With HSE06, we obtain for SrPtGa2Si (I4mm) (remark: doubtful: it includes the strain energy of another functional's geometry) a formation energy per atom of -0.73 eV/atom.
With r2SCAN+D3(BJ), we obtain for YInGaAlN4 (Pm) a formation energy per atom of -0.96 eV/atom.